DFT results

RPBE-D3//r2SCAN+rVV10 run on monomeric TMA on germanium(100)-(2×1) with one Cl atom on each dimer atom, adsorbed as the whole molecule, 0.78 per square nanometre (remark: not checked against measurements; counts from the monomer, though the vapour can be largely dimers; at best metastable, as a reacted form is lower in r2SCAN+rVV10) finished: E_slab+ads − E_slab − E_ads,free = -0.31 eV
r2SCAN with HSE06 band edges run on tungsten(VI) oxide (WO₃) (No. 14), Sn_W, under the most favourable growth conditions for the dopant, Δμ_Sn = -3.41 eV and Δμ_W = -5.96 eV relative to the elemental phases (remark: not checked against measurements) finished: E_form at the VBM (q = +2) = 2.01 eV, E_form at the VBM (q = +1) = 3.02 eV, E_form at the VBM (q = -2) = 6.21 eV, defect formation energy at mid-gap = 3.11 eV
r²SCAN run on amorphous In-Zn mixed oxide with a molar In-to-Zn ratio of 5:1, O atom (bonded to 4 In; 2.85 Å from the defect) at interstitial H (charge -1; as a hydroxyl; nearest metals In at 2.4 Å, In at 2.6 Å, In at 2.6 Å, In at 2.9 Å and In at 3.0 Å) (remark: not checked against measurements; a learned potential made the glass; it may ionize in a larger cell; metals trap two of the electrons, and in HSE06 such forms are almost never as stable as charge +1; includes a lasting rearrangement of the glass; without the cell's charged background, about 0.2 eV higher per unit of positive charge; with the core hole its sign may differ) finished: initial-state oxygen 1s core-electron binding energy minus its mean value in the film without defects = 0.40 eV, O 1s binding energy shift in the initial-state approximation, relative to the same atom without the defect = 0.45 eV
HSE06 on r2SCAN geometries run on Cl-doped β-Ga₂O₃ (C2/m, 1.67% of O sites substituted, 9.5×10²⁰ cm⁻³), periodic array of neutral dopants, site beside 3 Ga (1 of them tetrahedral), at the undoped r2SCAN lattice, no spin-orbit coupling (remark: this method missed its lab check) finished: optical bandgap increase with EF raised rigidly in the undoped host bands to give the same electron count = 1.058 eV, Drude effective mass of the dopant-free host with as many conduction electrons, modelled with rigid bands = 0.413 m0, unscreened plasma energy Ep for an equal density of conduction electrons in the frozen band structure of the undoped crystal = 1.78 eV
rev-vdW-DF2 run on the reaction Al(N(CH3)2)F* → AlF* + N(CH3)2* on Al-terminated RuAl(100) (remark: this method puts whole depositions too far uphill) finished: ΔEr (each adsorbed species calculated separately) = 0.75 eV
r2SCAN+rVV10 run on slab of AlN(10-10) with one OH adsorbed at each top-layer Al site and one H at each top-layer N site, etch step *Al + *OH + HCl(g) → *Al-Cl + H2O(g) (HCl turning OH into H2O), computational cell spanning 0.93 nm² in the surface plane (remark: not checked against measurements; a higher saddle may lie on the way; the saddle covers only a later part of the step; the saddle covers only part of the step; the surface is metastable, as it has a lower form) finished: energy barrier for the back reaction from the adsorbed product complex = 0.61 eV
r2SCAN+rVV10//rev-vdW-DF2 run on SiI₃N(CH₃)₂ on the Si-terminated (110) surface of Mo₃Si (remark: the same calculation in rev-vdW-DF2 missed its lab check on binding energies; an adsorbate has partly split) finished: ΔG of adsorption at 200 °C and a pressure of 10 Pa, harmonic adsorbate model = 0.14 eV, ΔG of adsorption at 300 °C and a pressure of 10 Pa, harmonic adsorbate model = 0.45 eV, ΔG of adsorption at 400 °C and a pressure of 10 Pa, harmonic adsorbate model = 0.76 eV
PBE0-D3(BJ) on r2SCAN+rVV10 geometries run on organosilicate glass (SiCOH) with CH3/Si = 2/3 (Si₂₇C₁₈O₄₅H₅₄ model), reaction Si-O + NH3 → Si-NH2 + H-O of one molecule with one Si-O bond, attack at the Si of one SiO3C1 unit, 1.64 Å bond picked for low saddle-point energy, leaving O shared by 2 Si with a bridging angle of 130° (remark: barely checked against measurements; the glass is a bond-switching model; probably about 0.2 eV too low, to judge by coupled cluster on molecules) finished: transition state energy ETS (referenced to the free gas and pristine glass) = 1.03 eV, activation energy relative to the molecule's lowest-energy state next to the bond = 1.23 eV
transition-state theory on HSE06-D3(BJ)//r2SCAN+rVV10 run on bare (10-10) surface of GaN, etch step Br2(g) → Br (on 1 Ga) + Br (on 1 N) (Br2 breaking its Br-Br bond), computational cell spanning 0.99 nm² in the surface plane (remark: not checked against measurements; a lower path may exist) finished: log10 of the rate constant in s⁻¹ for passage from the adsorbed state through the TS at 25 °C = 10.3, log10 of the rate constant in s⁻¹ for passage from the adsorbed state through the TS at 250 °C = 11.2, log10 of the rate constant in s⁻¹ for passage from the adsorbed state through the TS at 600 °C = 11.6
HSE run on zinc-blende GeSi (No. 216), Ru_Si, chemically ordered alloy, most stable configuration at every charge state (remark: the same atoms are lower as another defect; not checked against measurements) finished: ε(0/1−) − Ev = 1.07 eV, pressure coefficient of the (0/-1) charge transition level with respect to the valence band edge = 5 meV/GPa, ∂(E_CBM − ε(0/-1))/∂P = -22 meV/GPa
r2SCAN+rVV10 run on monolayer MoS2, after replacing 11.5 S per nm² by O, 1.40 nm² cell finished: valence band maximum of the slab relative to vacuum = -6.41 eV, vacuum-aligned CBM energy of the slab = -6.18 eV
r²SCAN run on alpha-aluminum oxide, Ru_Al, total magnetic moment 0 μB for q = -1 and 1 μB for q = -2 (remark: one charge is never the lowest (negative U); this method missed its lab check) finished: ε(1−/2−) − Ev = 7.03 eV, Ec − ε(1−/2−) = 0.12 eV
HISS run on near-interface Si dangling bond with three Si back-bonds at SiO₂/Si(001), EF at VBM(Si), relative to H₂ molecules, site 0.8 Å into Si from interface 2 (remark: one site in one model; not checked against measurements) finished: defect formation energy from the H-passivated site, charge state +1 = 1.25 eV, defect formation energy from the H-passivated site, charge state 0 = 1.22 eV, defect formation energy from the H-passivated site, charge state -1 = 2.37 eV
harmonic transition-state theory on RPBE//rev-vdW-DF2 run on reaction Ni(EtCp)2* + H* → Ni(EtCp)* + EtCpH* on Si-terminated NiSi2(111), EtCpH: 1-ethylcyclopentadiene (remark: the path may rise further; only an estimate, as no saddle converged) finished: log₁₀(k1/s⁻¹), forward step, per site with θ = 1 for each adsorbed reactant, T = 200 °C = 1.6, log₁₀(k1/s⁻¹), forward step, per site with θ = 1 for each adsorbed reactant, T = 300 °C = 3.7, log₁₀(k1/s⁻¹), forward step, per site with θ = 1 for each adsorbed reactant, T = 400 °C = 5.2, log10 kb (s⁻¹ per site, unit coverages) at 300 °C = -7.6
RPBE on rescaled r2SCAN geometries run on cobalt monosilicide (CoSi) (No. 198), freestanding nanowire (growth direction [100], diameter 0.65 nm), 14 atoms/cell, cell formula Co₇Si₇, 300 K, I ∥ wire axis (remark: not checked against measurements; partly reconstructed from the ideal cut) finished: ballistic conductance = 2.64 G₀, area-specific ballistic conductance G_bal/A = 0.590 ×10¹⁵ S/m², ballistic G/A as a fraction of the bulk value = 7.83, (σ/τ)/(σ/τ)_bulk at equal constant τ = 11.0, relative contribution of the majority spin channel to the total ballistic conductance = 53 %
r2SCAN+rVV10 run on fcc Rh(111) / one sheet of 2H-MoS2 / fcc Rh(111) junction, listed from the bottom up, matched at 4:3:4 surface cells, strained by up to 1.3%, each crystal's close-packed rows turned from the last one's by 30° then 30°, the two leads twinned, taking the sheet's zigzag rows (remark: an idealized interface) finished: interlayer spacing (between the lower Rh and the 2H-MoS2) = 2.21 Å, shortest Rh-S distance (between the lower Rh and the 2H-MoS2) = 2.32 Å, shortest Rh-Mo distance (between the lower Rh and the 2H-MoS2) = 3.79 Å
r2SCAN+rVV10 on rescaled r2SCAN geometries run on rhodium metal (Rh) (No. 225), Brᵢ, lowest-energy site, Br coordinated by 6 Rh, relative to gas-phase Br₂ (remark: not checked against measurements; the small cell strains the interstitial, raising its energy) finished: energy of solution ΔE_sol (ZPE not included) = 7.07 eV, heat of solution with the ZPE correction calculated in r2SCAN = 7.12 eV
r2SCAN ΔSCF on r2SCAN+rVV10 geometries run on adsorbate-free Si(100) with buckled Si-Si dimers in a p(2×2) arrangement, Si atom (in I2Si; bonded to 2 I, and to Si of the surface) of reacted SiI4 (split into I2Si (on Si) and 2 × I (on Si)), surface coverage 0.85 nm⁻² (remark: not checked against measurements; other products may be lower) finished: Si 2p3/2 BE shift from Si with 4 bonded I neighbors in SiI₄ vapor = -3.13 eV, initial-state contribution to the Si 2p3/2 core-level shift relative to Si bonded to 4 I in gas-phase SiI₄ = -1.46 eV, final-state term of ΔBE(Si 2p3/2) vs. gas-phase SiI₄ (reference Si bonded to 4 I) = -1.67 eV
r2SCAN+rVV10 run on otherwise H-covered Si(001)-2×1, with one C atom just under the site, reaction SiH2Cl2(g) → SiH2Cl* + Cl* (dissociative adsorption) at the two atoms of one dimer (bare Si and bare Si), 2.36 nm² cell (remark: this method missed its lab check on barriers) finished: ΔE‡ (from the adsorbed state) = 0.05 eV, ETS − E(separated reactants) = -0.39 eV, ΔE‡_rev = 2.11 eV, maximum uphill energy along the reaction pathway, from any state to any later one = 0.05 eV
PBE0-D3(BJ)//ωB97X-D3(BJ) run on gas-phase dissociation PH2(OMe) → PH2 + OCH3 (remark: not checked against measurements) finished: bond dissociation energy D_0 = 3.16 eV
r2SCAN-D4//ωB97X-D3(BJ) run on gas-phase ion-pair formation e⁻ + GeMe2(SiH3) → GeMe(SiH3)⁺ + CH3⁻ + e⁻ (remark: not checked against measurements) finished: thermochemical reaction threshold ΔE(0 K) = 9.99 eV
r2SCAN+rVV10 run on clean m-HfO₂(-111), reaction Hf(OiPr)3* + iPrOH(g) → Hf(OiPr)4* + H* (on O) at a top Hf atom (originally bonded to 6 O), simulation cell with a 1.31 nm² cross-section parallel to the surface (remark: not checked against measurements; a state may be metastable; crowded by its periodic images; the last uptake includes an O atom's return to its site) finished: reaction energy of the ligand uptake step = -1.04 eV
ωB97X-D3(BJ) run on the gas-phase ligand exchange Al(CH3)2Cl + AlI3 → Al(CH3)ClI + Al(CH3)I2 finished: length of the new aluminum–iodine bond in the first reaction product = 2.44 Å, Mayer bond order of the new Al-I bond in the first product = 1.22, Al Hirshfeld charge (first product) = 0.50 e, r_Al–C (new bond in product 2) = 1.93 Å, second-product Mayer bond order for the newly created Al–C bond = 1.14, charge on the aluminum centre in the second product by Hirshfeld partitioning = 0.44 e
r2SCAN ΔSCF on r2SCAN+rVV10 geometries run on bare GaAs(110) surface, N atom (in C2H6N; bonded to 2 C, and to Ga of the surface) of the adsorbed product of the step Hf(NMe2)4 → Hf(NMe2)3* + NMe2*, surface coverage 0.74 nm⁻² (remark: its lab check passed, but had no case like this; the product may have lower forms) finished: N 1s BE (vs. E_vac of the adsorbate-free surface, one-point calibration to experiment) = 402.17 eV